Y2TiCo16 (R3m); r2SCAN; local magnetic moment on Ti: -0.58 μB
V12RhSn3 (Pmmm); r2SCAN; number of 5p electrons per tin atom in filled states: 3.2; occupied Sn 5p band center relative to the Fermi level: -3.53 eV
CsRbVSe3 (C2/m); r2SCAN+rVV10; n-type DOS effective mass: 3.3 m0; effective DOS Nc (T = 300 K): 1.5e+20 cm^-3; spacing of the two lowest conduction bands in the spin channel of the CBM: 0.03 eV; hole eff. mass: 6.6 m0; hole density-of-states effective mass: 8.3 m0; effective density of states in the valence band at room temperature: 6e+20 cm^-3
BaVAs2O8 (P2_1/c); r2SCAN+U; magnitude of e²qQ/h at the V site: 9.79 MHz; highest zero-field quadrupole resonance frequency of the V nuclei: 2.09 MHz
NbV2Ga (P4/mmm); r2SCAN; interband ε2 averaged over 800–2500 nm: 33
Sc2MgPt2 (P4/mbm); r2SCAN (remark: metallic, and in good metals electrons carry most of the heat); bulk-to-shear modulus ratio: 4.25; P-wave velocity VP: 4.13 km s⁻¹; shear sound velocity: 1.75 km s⁻¹; Debye sound velocity vD: 1.98 km s⁻¹; Debye temperature θD: 221 K; minimal lattice thermal conductivity (k_min): 0.60 W/mK
CaFeIr (Imma); r2SCAN; abs(m_spin) on Fe (SOC): 2.99 μB
Rb2Pu3Se6 (C2/m); r2SCAN+rVV10; net magnetization: 1.3 μB per atom
YPt2Al2 (P4/nmm); r2SCAN; mean Bader charge on yttrium atoms: 1.82 e; mean Bader charge on platinum atoms: -2.78 e; mean Bader charge on aluminum atoms: 1.87 e
U3Ta2NbC6 (C2/m); r2SCAN; magnitude of e²qQ/h at the Nb site: 33.2 MHz; highest zero-field quadrupole resonance frequency of the Nb nuclei: 5.53 MHz
Tl3Cr2PuS6 (C2/m); r2SCAN; DOS(EF) (with SOC): 0.25 per eV per atom
C2H10K4N2OPbSe4 (P-1); r2SCAN+rVV10; number of 1s electrons per hydrogen atom in filled states: 0.6; H 1s-band center vs. VBM (occupied states): -6.33 eV; number of 4p electrons per selenium atom in filled states: 4.9; Se 4p-band center vs. VBM (occupied states): -0.84 eV
Ag2InSnCl8 (P2/m); r2SCAN+rVV10; cell volume per atom: 25 Å3/atom
Sr2RhO4 (I4/mmm); r2SCAN; local magnetic moment on Rh: 0.60 μB
Ba3ZrOs2O9 (P63/mmc); r2SCAN; E_form: -2.5 eV per atom
MnPaBr6 (R-3); r2SCAN+U+rVV10; abs(m_spin) on Mn (SOC): 4.55 μB; abs(m_spin) on Pa (SOC): 0.94 μB; total spin magnetic moment with spin-orbit coupling: 5.93 μB per formula unit